Computed values

W(110), with half a layer of O in threefold hollows (2×1), MoCl5 adsorbed on a full inhibitor layer of aniline (bound by aniline → C6H6N* + ½ H2; 3.5 per nm²), less one molecule per cell,, 1.70 nm² cell; transition-state theory on optB88-vdW//r2SCAN+rVV10 (remark: not checked against measurements; with estimated vibrations); Arrhenius activation energy Ea,des for desorption of the intact molecule, T = 400 °C 2.04 eV; log10 of the molecular desorption rate constant in s⁻¹ at 250 °C -2.1; log10 of the molecular desorption rate constant in s⁻¹ at 400 °C 2.3; log10 of the molecular desorption rate constant in s⁻¹ at 550 °C 5.1
amorphous HfO₂ surface with an OH density of 6.7 nm⁻², reaction O-H* + HfCpCl3 → O-Hf(C5H5)Cl2* + HCl (HfCpCl3 = trichloro(cyclopentadienyl)hafnium) at a full inhibitor layer of butanethiol (bound by BuSH + OH* → C4H9S* + H2O; 3.3 per nm²), less one molecule per cell,, surface cell area 1.19 nm², p = 10 Pa; transition-state theory on ωB97M-V//r2SCAN+rVV10 (remark: not checked against measurements; one patch of a glass that a learned potential made; with estimated vibrations); log10 of the site-normalized net reaction rate in s⁻¹ at 150 °C, with competing channels neglected 0.9; log10 of the site-normalized net reaction rate in s⁻¹ at 250 °C, with competing channels neglected 3.2; log10 of the site-normalized net reaction rate in s⁻¹ at 350 °C, with competing channels neglected 3.7
O-terminated TiN(111) with 1 ML O on the sites of the next N layer and H on 1/3 of the O atoms, reaction Ru(acac)2(CO)2 → Ru(acac)2(CO)* + CO (Ru(acac)2(CO)2 = bis(acetylacetonato)dicarbonylruthenium), 1.62 nm² supercell; optB88-vdW//r2SCAN+rVV10 (remark: not checked against measurements); E(adsorbed products) − E(separated reactants) -0.75 eV; E(separated products) − E(separated reactants) -0.42 eV; ΔE_des (gaseous product) 0.33 eV
bare Cu(111), reaction [C6H5O]* + HfCl4 → Cl* + [C6H5O]HfCl3 at a full inhibitor layer of phenol (bound by phenol → C6H5O* + ½ H2; 4.7 per nm²), less one molecule per cell,, 1.48 nm² cell, gas at 10 Pa; transition-state theory on r2SCAN+rVV10 (remark: not checked against measurements; no saddle was found; the products lie above the transition state; with estimated vibrations); log10 of the site-normalized net reaction rate in s⁻¹ at 150 °C, with competing channels neglected 4.2; log10 of the site-normalized net reaction rate in s⁻¹ at 250 °C, with competing channels neglected 4.1; log10 of the site-normalized net reaction rate in s⁻¹ at 350 °C, with competing channels neglected 4.1